1. Bi<sub>6</sub>CrO<sub>12</sub> (#148): r²SCAN gap slope with pressure -30.1 meV/GPa, computed gap slope with log volume 2.35 eV, computed least direct gap slope with log volume 2.57 eV, hydrostatic bulk modulus 78.1 GPa
2. C<sub>16</sub>H<sub>14</sub>F<sub>3</sub>N<sub>5</sub>O (#4): r²SCAN+rVV10 electrons per atom (filled shells, N 2p) 3.5, band centre from the valence band top (filled shells, N 2p) -3.89 eV, electrons per atom (filled shells, F 2p) 5.3, band centre from the valence band top (filled shells, F 2p) -5.82 eV
3. YMgPd<sub>4</sub>Al<sub>2</sub> (#166): r²SCAN volume 17 Å³/atom
4. Ba<sub>2</sub>Pd<sub>3</sub>CuSb<sub>4</sub> (#115): r²SCAN absorption of a small sphere in water (400 to 700 nm) 23 μm²/μm³, absorption of a small sphere in water (700 to 1350 nm) 8.9 μm²/μm³